DFT results

Task: estimate the DFT-PBE result for TeSe$_{2}$ in C2 (remark: doubtful: the cell and its end members may not have kept one structure).
Answer: mixing energy relative to Te and Se in the P3121 structure -12.46 meV per atom